Within AM05, niobium titanium carbide (NbTi5C6) (P-3m1) (-1.5% [0001] uniaxial strain) is found to have a density of states within about 0.4 eV of the Fermi level of 0.224 states/eV per atom.

Within DFT-PBEsol, Mg3Hf4Zr2N3 (P-1) is found to have a density of states within about 0.4 eV of the Fermi level of 0.573 states/eV per atom, a shear modulus (Hill average) of 42.95 GPa, a Young's modulus (Hill average) of 113.8 GPa, a highest zone-centre vibration of the computed cell of 538.5 cm⁻¹, an energy of mixing from MgZr2N and MgHf2N in the C2/m structure of -1.281 meV/atom and a Poisson's ratio (Hill average) of 0.325.